Task: estimate the DFT-r2SCAN result for Na₂TiSb₂S₆ in #12.
Answer: distance to the next valence band 1.56 eV

Q: What does DFT-r2SCAN give for Fr₂RbF₃ in #71?
A: The distance to the next valence band is 0.00 eV.